{"formula": "gas-phase oxidative addition MoCp2 + SiH2Cl2 → MoH(SiHCl2)Cp2", "xc": "ωB97X-D3(BJ)", "Hirshfeld charge on Mo in the product [e]": 0.32}
{"formula": "addition MoOF4(g) + BCl3(g) → Mo(BCl2O)ClF4(g)", "xc": "ωB97X-D3(BJ)", "Hirshfeld charge on Mo in the product [e]": 1.06, "Hirshfeld charge on B in the product [e]": 0.24}
{"formula": "addition MoO2I2(g) + Si2H6(g) → MoO(SiH3O)(SiH3)I2(g)", "xc": "ωB97X-D3(BJ)", "Hirshfeld charge on Mo in the product [e]": 0.66, "Hirshfeld charge q(Si) at the product's reaction site [e]": 0.37}
{"formula": "the gas-phase addition MoOF4 + H2 → MoH(OH)F4", "xc": "ωB97X-D3(BJ)", "Hirshfeld charge on Mo in the product [e]": 1.01}
{"formula": "gas-phase NH3 activation by MoCl4 through oxidative addition to yield MoH(NH2)Cl4", "xc": "ωB97X-D3(BJ)", "remark": "a species has a lower, rearranged form", "Hirshfeld charge on Mo in the product [e]": 0.66}
{"formula": "addition MoO2I2(g) + BH3(g) → MoH(O)(BH2O)I2(g)", "xc": "ωB97X-D3(BJ)", "Hirshfeld charge on Mo in the product [e]": 0.72, "Hirshfeld charge on B in the product [e]": 0.23}